Computed values

TmCs3F6 (space group P-1); r2SCAN; distance to the next valence band: 0.01 eV
ordered Cu3I0.5Br0.5O4 (space group Fm-3m); r2SCAN shifted to the HSE06 gap; refractive index at long wavelengths: 2.49; electronic permittivity: 6.18; refractive index at 589 nm: 2.65; Abbe number: 10; onset of direct absorption at 1 per μm: 2.92 eV; computed onset above band gap: 0.09 eV